DFT results

formula; space group; case; theory; remark; result
polar Pca2₁ phase of Hf0.5Zr0.5O2 with 6.25 cat.% Ce; -; (111) film, in-plane biaxial strain +1%, a single quasi-random Hf15Zr15Ce2O64 configuration, best (lowest) unconstrained path found for reversing P in 32 f.u.; r²SCAN+rVV10; -; "saddle-point volume per cation site 34.21 Å3; computed energy gap (at the transition state) 2.55 eV"
gaseous WO2(OiPr)2; -; name: diisopropoxodioxotungsten; ωB97X-D3(BJ); -; ZPVE 5.574 eV
(110)-oriented W with a (2×1) superstructure of O in threefold hollows (one O per two surface W atoms); -; reaction aniline → NHPh* + H* (by N-H scission, with the H going to the surface's O), supercell area of 1.13 nm²; r²SCAN+rVV10; this method missed its lab check on barriers; "activation energy Ea referenced to the adsorbed state 0.92 eV; TS energy relative to separated reactants -0.43 eV"
the reaction cyclo[CH(SiCl)CHCHCHCH]* → cyclo[CH(Si)CHCHCHCH]* + Cl* on Si-terminated NbSi2(10-12); -; -; harmonic transition-state theory on optB88-vdW//rev-vdW-DF2; "the same calculation in rev-vdW-DF2 missed its lab check on barriers; the barrier may be too low, as DFT didn't follow the whole path"; "log10(k1/s⁻¹), forward step, T = 200 °C 7.0; log10(k1/s⁻¹), forward step, T = 300 °C 7.9; log10(k1/s⁻¹), forward step, T = 400 °C 8.5; log10 of the reverse reaction rate per site in s⁻¹ at unit coverages and 300 °C 3.0"
elementary step AlCl3* + ScBr3* → AlBrCl3* + ScBr2* on Al/Sc-terminated Al3Sc(111); -; -; rev-vdW-DF2; this method puts whole depositions too far uphill; reaction energy at infinite separation of the adsorbed species 1.34 eV
α-cristobalite SiO2(101) surface with 4.9 single silanol groups per nm²; -; "F atom (in F5W; bonded to W; accepting an H bond from O; one of 5 alike) of the adsorbed product of the step O-H* + WF6 → O-WF5* + HF, surface concentration Γ = 0.61 nm⁻²"; r²SCAN ΔSCF on r²SCAN+rVV10 geometries; "its lab check passed, but had no case like this; the product may have lower forms; less sure, as electrons probably drifted into a level that the hole pulls down"; F 1s XPS peak position on a binding-energy scale zeroed at the adsorbate-free surface's vacuum level and calibrated with one measured line 692.14 eV
transition state for WF6 + HOSiH2OSiH2OH → W(OSiH2OSiH2OH)F5 + HF in the gas phase; -; "singlet path; path: proton relay through the neighboring OH; second reactant: a molecular model of a pair of neighbouring silanols; surface modeled: silica"; ωB97X-D3(BJ); -; "distance between the W and F atoms of the bond being broken 2.04 Å; order of the breaking tungsten-fluorine bond from Mayer analysis 0.62; H-O distance (shorter breaking bond) 1.04 Å; H-O Mayer bond order (shorter breaking bond) 0.75; H-O distance (longer breaking bond) 1.47 Å; H-O Mayer bond order (longer breaking bond) 0.21"
GaAs(100)-(2×2), ending in As dimers with one H each; -; "surface As atom (bonded to H, As and 2 Ga; 0.4 Å below the surface's top heavy atom; one of 4 alike)"; HSE06 ΔSCF on r²SCAN+rVV10 geometries; "its lab check passed, but had no case like this; its calibration, in a metal, may not carry over"; As 3d5/2 ionization potential (IP, relative to vacuum, aligned to one experimental line) 46.35 eV
the gas-phase dissociative ionization e⁻ + TiPhCl3 → TiPhCl2⁺ (rearranged) + Cl + 2 e⁻; -; -; ωB97M-V//ωB97X-D3(BJ); not checked against measurements; thermodynamic threshold (T = 0 K) 11.67 eV
Si adatom on ZrSi(111) (CrB prototype, Si/Zr termination); -; most stable bulk-truncated termination; PBEsol + transition-state theory with r²SCAN vibrations; "the same calculation in r2SCAN missed its lab check on pure metals' adatoms; the path runs obliquely to this direction"; "log10[Dd (cm²/s)] across [1-10] at T = 300 °C -9.1; log10 of the surface mass-transport diffusivity δD (cm³/s) at 100 °C across [1-10], stoichiometric crystal -25.5; log10 of the surface mass-transport diffusivity δD (cm³/s) at 300 °C across [1-10], stoichiometric crystal -19.9; log10 of the surface mass-transport diffusivity δD (cm³/s) at 400 °C across [1-10], stoichiometric crystal -18.4"
AlCl3 on Ge(100)-(2×1) with each dimer atom capped by a single Cl; -; molecular adsorption, coverage 0.78 nm⁻²; RPBE-D3//r²SCAN+rVV10; "not checked against measurements; counts from the monomer, though the vapour can be largely dimers"; energy of adsorption, negative when adsorption is favorable -0.38 eV
Σ5 (001) twist grain boundary in fcc Ir; -; -; r2SCAN; -; minimum Ir–Ir separation 2.50 Å
cleavage of the Si–O bond in Si(OH)2F-OH by aqueous HF; -; associative attack at 1 molar etchant, with 3 more water molecules included explicitly; ωB97M-V/C-PCM//B3LYP-D4; "this method missed its lab check; the change with temperature is unreliable"; lg(k/s⁻¹) per bond from Eyring theory at 80 °C and c(etchant) = 1 mol/L 4.4
C; Fd-3m; interstitial Li, in the lowest form on its migration path; HSE06; the same calculation in r2SCAN missed its lab check; triply degenerate eigenvalue of the elastic dipole tensor (q = +1, EF = Ev, > 0 for dilatation of the crystal) 15.5 eV
pseudomorphic Nb film on the bare W-terminated WC(0001) surface; -; -; rev-vdW-DF2; "the same calculation in r2SCAN+rVV10 missed its lab check on wetting; the program warned about an electronic state"; per-atom atomization energy of the first adsorbed monolayer, to free atoms and the bare substrate 7.41 eV
Al2Sc intermetallic; #227; random substitution of scandium by aluminum, 5.9 defects per 100 lattice sites, i.e. 18% of the Sc sublattice; PBEsol; -; "RMS atomic displacement from lattice sites 0.05 Å; largest principal strain against the perfect crystal at equal volume (in any cell, uncertain by up to 2 points) 0.3 %"
[Co(C3H4N2)(H2O)5]²⁺(aq) ⇌ [Co(C3H4N2)(OH)(H2O)4]⁺(aq) + H⁺(aq); -; ligand, in any protonation state: imidazole; ωB97M-V/C-PCM//B3LYP-D4 with no outer waters and a literature proton hydration energy; the same calculation in ωB97M-V/SMD missed its lab check; acid ionization constant (pK_a) at 25 °C 8.3
wurtzite AlN; P63mc; P on Al's site, charge +2, no free-carrier scattering, averaged over directions; PBEsol (partly with r²SCAN force constants) + T-matrix and Boltzmann transport; "the same calculation in r2SCAN missed its lab check on dopants that give free carriers; the defect's scattering is probably a little low"; "threshold defect concentration (10% decrease in lattice thermal conductivity κ_lat, 300 K) 2.8e+19 cm⁻³; threshold defect concentration (50% decrease in lattice thermal conductivity κ_lat, 300 K) 4.6e+20 cm⁻³"
free pair of neutral beryllium and palladium atoms; -; lowest state found, E(AB) − E(A) − E(B); scalar-relativistic Hartree-Fock; not checked against measurements; "interaction energy at a separation of 0.9 Å 50.47 eV; interaction energy at a separation of 1 Å 29.92 eV; interaction energy at a separation of 1.1 Å 17.64 eV; interaction energy at a separation of 1.2 Å 10.26 eV; interaction energy at a separation of 1.3 Å 5.764 eV; interaction energy at a separation of 1.4 Å 2.994 eV"
gas-phase dissociative electron attachment e⁻ + GeMe(vinyl) → Ge(vinyl) + CH3⁻; -; -; PBE0-D3(BJ)//ωB97X-D3(BJ); not checked against measurements; thermodynamic threshold (T = 0 K) 2.78 eV
adsorbate-free Ru(0001); -; "C atom (bonded to 3 H and C; one of 3 alike) of intact adsorbed tBuCOOH, surface concentration Γ = 0.99 nm⁻²"; r²SCAN on r²SCAN+rVV10 geometries; "the hole is probably overscreened in this small cell; a charge-transfer final state, so the main line may lie higher"; "final-state Bader charge of C, including the core-hole charge -1.14 e; core-hole-induced increase in the adsorbate's Bader electron count (overestimates CT) 0.51"
clean TiN(100); -; "Hf atom (in C6H18HfN3; bonded to 3 N, and to N of the surface) of the adsorbed product of the step Hf(NMe2)4 → Hf(NMe2)3* + NMe2*, surface concentration Γ = 0.86 nm⁻²"; RPBE ΔSCF on r²SCAN+rVV10 geometries; "not checked against measurements; the program warned about the relaxation's electronic state; the product may have lower forms; less sure for a transition metal in a compound"; core-level Hf 4f7/2 binding-energy shift (relative to Hf bonded to 4 N in gaseous Hf(NMe2)4, after adding the adsorbate-free surface's work function) -1.99 eV
aqueous [Zn(NH3)5]²⁺; -; trigonal bipyramidal, singlet; B3LYP-D4/C-PCM with no outer waters; -; "N–H bond length of the H with the most positive partial charge 1.024 Å; E_ZPE 496.4 kJ/mol; Zn–L sym. str. harmonic freq. 368 cm⁻¹; coordination number of zinc 5"
gas-phase dissociative ionization e⁻ + Ta(OEt)4 → Ta(OEt)3 + OEt⁺ (rearranged) + 2 e⁻; -; -; B2GP-PLYP-D3(BJ)//ωB97X-D3(BJ); not checked against measurements; thermodynamic threshold (T = 0 K) 10.12 eV